With rev-vdW-DF2, we obtain for HfTe4 [P4/mcc, #124] a magnetic moment of 0.00 Bohr magnetons per atom. With DFT-HSE06, we obtain for CsF6Sb [R-3, #148] a Nv*K* (electrons, HSE06) of 0.9, a HSE06 electron effective mass along the lightest direction of 0.869 m_0, a HSE06 conduction-band effective mass in the heavy-mass direction of 1.00 m_0, an assured HSE06 conduction-band complexity factor of 0.9, an assured electron density-of-states effective mass (HSE06) of 0.88 m_0 and a minimum vertical separation between the two lowest conduction bands near the CBM (HSE06, up to 5 eV) of 4.87 eV. Calculations on SbSc3Se2 [C2/c, #15] with DFT-r2SCAN yield a hyperbolic bandwidth of 0.00 eV, a C* (CIE L*C*h) of 4, a L* of 61, an a* (CIE 1976 L*a*b*) of -2, a b* of -4 and a minimum plasma energy over polarizations of 3.33 eV. Calculations on BrCl4InSn2 [I4/mcm, #140] with DFT-HSE06 yield a theoretical bandgap energy of 3.36 eV. Calculations on ordered Mg0.5Cd0.5Se [P-4m2, #115] with Boltzmann equation in r2SCAN yield a wave-like tunneling fraction of the lattice thermal conductivity at room temperature from the Boltzmann transport equation with r2SCAN of 0.78 %, a highest-to-lowest directional ratio of lattice thermal conductivity κl at room temperature obtained by solving the BTE with r2SCAN force constants of 1.20, a minimum over directions of the lattice thermal conductivity κl at room temperature from r2SCAN Boltzmann transport of 6.70 W m⁻¹ K⁻¹, a mean fractional phonon linewidth ⟨Γ/ω⟩ at room temperature from r²SCAN of 1.1 % and a direction-averaged lattice contribution to the thermal conductivity at room temperature from Boltzmann transport theory at the r2SCAN level of 7.59 W m⁻¹ K⁻¹. Calculations on hexagonal antiperovskite Ba3SbN [P63/mmc] with r2SCAN+rVV10 yield a theoretical bandgap energy of 1.05 eV. With BSE on r2SCAN, we obtain for O6Y3Zr [R-3, #148] an O K-edge XLD of 0.57 Mb and a BSE core-exciton binding energy of the first O K-edge peak of 0.5 eV. With DFT-r2SCAN, we obtain for chalcopyrite As2BeSi a LTC in the direction of easiest heat flow at room temperature from the phonon Boltzmann equation at the r2SCAN level of 124.66 W m⁻¹ K⁻¹. With DFT-r2SCAN, we obtain for LaNi2Zn5 [Immm, #71] an enthalpy of formation of -0.29 eV atom⁻¹. Calculations on La4CO3 [Cmmm] with DFT-r2SCAN yield a plasma frequency anisotropy ωp,mid/ωp,max along the principal axes of 0.97, a solar absorption efficiency of a flat surface of 51 %, a luminous transmittance in daylight (200 nm film) of 0.00 %, a Q_LSP (−ε′/ε″) at 555 nm of 0.00, a reflectivity at 555 nm of 25 % and a reflectance contrast between polarisations at 555 nm of 7 points. With r2SCAN+U+rVV10, we obtain for Cs4Fe2O5 [C2/c, #15] an atomic volume of 22.0 A^3/atom. With r2SCAN+rVV10, we obtain for a CHf2N4(01-11) slab [P-3m1, #164] a surface energy of 1.22 J m⁻².